{"formula": "reduced-density amorphous InGaZnO4 (ρ = 5.24 g cm⁻³)", "case": "O atom (bonded to 1 Ga and 2 Zn; 3.67 Å from the defect) at interstitial H (charge -1; as a hydroxyl; nearest metals Zn at 2.4 Å, Zn at 2.5 Å, Zn at 2.6 Å, In at 3.1 Å and Ga at 3.3 Å)", "xc": "HSE06 on r2SCAN geometries", "remark": "such values missed their lab check; a learned potential made the glass; metals trap two of the electrons, and in HSE06 such forms are almost never as stable as charge +1; includes a lasting rearrangement of the glass", "¹⁷O QCC (C_Q) [MHz]": -4.46}
{"formula": "the gas-phase oxidative addition Rh(MeCp) + H2O → RhH(MeCp)(OH)", "xc": "ωB97X-D3(BJ)", "Δ‡S at 298 K and 1 bar (triplet path, vs. separated reactants) [J/(mol K)]": -139.3, "zero-point correction to the triplet barrier height measured from the separated reactants [kJ/mol]": -4.9}